First-principles data

When the (11-20) facet of SnAuHf4N2 in P-6m2 (slab thickness = 8.1 Å) is calculated with HSE06, the calculated band gap is 0.00 eV.